Compound & System & Method & Remark & C_Q(¹¹⁵In) [MHz] \\
\hline
a-InGaZnO$_{4}$ & In atom (bonded to 6 O at 2.14 to 2.38 Å), defect-free quenched configuration #6 & HSE06 on r2SCAN geometries & such values missed their lab check, which had only other elements; a learned potential made the glass & -212 \\